Simulation summary

intermetallic Tc$_2$Co in Cmcm, no. 63, (151) facet | r²SCAN | surface formation energy: 2.77 J/m2